DFT results

We ran DFT (r2SCAN) on Ca$_2$Au$_7$Ge in P$\bar{4}$m2, No. 115 and found that its imaginary part of the interband dielectric function at 3 eV is 8.6 and its imaginary part of the interband dielectric function at 5 eV is 5.7.

When Li$_2$Nb$_4$O$_{11}$ in C2/c, No. 15 is calculated with DFT (r2SCAN), the Pugh ratio (K/G) is 2.83, the v$_l$ is 6.94 km/s, the sound velocity v$_T$ (shear mode) is 3.40 km/s, the Debye sound velocity v$_D$ is 3.82 km/s, the Debye temperature (Θ$_D$) is 495 K and the minimum lattice thermal conductivity κ$_{min}$ is 1.5 W/m·K.

We ran r2SCAN+U on NiSnF$_4$ in P$\bar{1}$, No. 2 and found that its electron effective mass at 15° from [110] is 1.1 mₑ, its electron effective mass at 12° from [1$\bar{1}$0] is 2.8 mₑ and its electron effective mass in a direction tilted 6 degrees from the perpendicular to the ab plane is 16 mₑ.

When Rb$_2$NpS$_3$ in C2/m, No. 12 is calculated with r2SCAN+rVV10, the largest local spin moment inside an integration sphere is 2.97 Bohr magnetons.

When Ra2N2I in C2/c is calculated with r2SCAN+rVV10, the density of states at the Fermi level is 0.34 per eV per atom.

We ran DFT (r2SCAN) on Y$_2$RhPtIn$_4$ in Amm2, No. 38 and found that its imaginary part of the interband dielectric function at 0.5 eV is 40, its imaginary part of the interband dielectric function at 0.75 eV is 35, its imaginary part of the interband dielectric function at 1 eV is 26, its imaginary part of the interband dielectric function at 1.25 eV is 21, its imaginary part of the interband dielectric function at 1.5 eV is 22 and its imaginary part of the interband dielectric function at 2 eV is 18.

When Ba4BiSe2 in I41/amd is calculated with hybrid DFT (HSE06), the calculated electronic band gap is 0.00 eV.

We ran DFT (r2SCAN) on Zr$_4$NiRu in I422, No. 97 and found that its mean atoms-in-molecules (AIM) charge on Zr is 0.95 e, its mean atoms-in-molecules (AIM) charge on Ni is -1.67 e and its mean atoms-in-molecules (AIM) charge on Ru is -2.14 e.

We ran r2SCAN+rVV10 on Bi2Ta3Se6 in P63/mcm and found that its density of states at the Fermi level is 0.35 per eV per atom.

When La$_2$VPt$_3$Ge$_4$ in P$\bar{4}$m2, No. 115 is calculated with DFT (r2SCAN), the La 5d contribution to N(E$_F$) in states per eV per La atom is 0.33, the La 4f contribution to N(E$_F$) in states per eV per La atom is 0.050, the V 3d contribution to N(E$_F$) in states per eV per V atom is 0.56, the Pt 5d contribution to N(E$_F$) in states per eV per Pt atom is 0.14, the Ge 4s contribution to N(E$_F$) in states per eV per Ge atom is 0.035 and the Ge 4p contribution to N(E$_F$) in states per eV per Ge atom is 0.18.

We ran DFT (r2SCAN) on Zr$_2$(AsO$_4$)$_2$(SO$_4$) in Cc, No. 9 and found that its VB1–VB2 splitting is 0.02 eV.

When BiO2 in R3m is calculated with DFT (r2SCAN), the ω$_p$ is 1.20 eV, the rms band velocity at the Fermi level is 2.37 ×10⁵ m/s, the ρ$_0$ × λ is 83.4 ×10⁻¹⁶ Ω m², the min. plasma freq. is 1.20 eV, the plasma frequency along the direction where it is highest is 1.22 eV and the resistivity × MFP along the best axis is 81.5 ×10⁻¹⁶ Ω m².

When HfTiMnRh in P4mm, No. 99 is calculated with DFT (r2SCAN) (remark: metallic, and in good metals electrons carry most of the heat), the Pugh ratio (K/G) is 2.17, the v$_l$ is 5.43 km/s, the sound velocity v$_T$ (shear mode) is 2.90 km/s, the Debye sound velocity v$_D$ is 3.24 km/s, the Debye temperature (Θ$_D$) is 391 K and the minimum lattice thermal conductivity κ$_{min}$ is 1.0 W/m·K.

When Mg4PdPt2 in R-3m is calculated with DFT (r2SCAN), the unscreened free-electron (Drude) plasma energy is 5.49 eV, the minimum Drude plasma frequency over polarization directions is 5.02 eV, the lowest plasmon energy ħω_pl is 7.05 eV, the plasmonic FOM (−Re ε/Im ε) at 633 nm is 0.83, the solar absorptance of an opaque sample is 29 % and the T$_{lum}$ (film thickness 10 nm) is 30 %.

We ran DFT (r2SCAN) on Mo12P7 in P-6 and found that its avg. Bader vol. (Mo) is 13.9 Å^3 and its avg. Bader vol. (P) is 14.8 Å^3.

We ran DFT (r2SCAN) on Ti$_5$B$_2$Bi in I4/mcm, No. 140 and found that its E$_f$ is -0.45 eV/atom.

When MgTiCu$_4$Zn$_2$ in P4/mmm, No. 123 is calculated with DFT (r2SCAN), the ρλ product along the least favorable axis is 14.6 ×10⁻¹⁶ Ω m².

We ran DFT (r2SCAN) on BaPd2Ga3 in Cmcm and found that its imaginary part of the interband dielectric function at 3 eV is 11 and its imaginary part of the interband dielectric function at 5 eV is 6.5.

When AcRh$_2$Al$_5$ in Immm, No. 71 is calculated with DFT (r2SCAN), the aluminum 3p occupation number per atom is 2.0 and the E$_F$-referenced center of mass of the occupied Al 3p partial DOS is -3.34 eV.

We ran DFT (r2SCAN) on Ti$_3$Ag$_2$In$_3$ in Immm, No. 71 (remark: metallic, and in good metals electrons carry most of the heat) and found that its Pugh ratio (K/G) is 2.16, its v$_l$ is 4.53 km/s, its sound velocity v$_T$ (shear mode) is 2.43 km/s, its Debye sound velocity v$_D$ is 2.71 km/s, its Debye temperature (Θ$_D$) is 304 K and its minimum lattice thermal conductivity κ$_{min}$ is 0.74 W/m·K.

When BaPt$_5$ in P6/mmm, No. 191 is calculated with DFT (r2SCAN), the calculated energy gap including spin-orbit interaction is 0.00 eV.

When Sr$_4$AsS$_2$Cl in I4/mmm, No. 139 is calculated with r2SCAN+rVV10, the ΔE$_{hull}$ is 16 meV atom⁻¹, the E$_{coh}$ is 4.52 eV/atom and the volumetric mass density is 3.82 g/cm^3.

We ran DFT (r2SCAN) on CuPtSbSe$_3$ in P2$_1$2$_1$2$_1$, No. 19 and found that its VB1–VB2 splitting is 0.00 eV.

When Ti$_2$Co$_3$Sn in P$\bar{3}$m1, No. 164 is calculated with DFT (r2SCAN), the mean atoms-in-molecules (AIM) charge on Ti is 1.35 e, the mean atoms-in-molecules (AIM) charge on Co is -0.86 e and the mean atoms-in-molecules (AIM) charge on Sn is -0.11 e.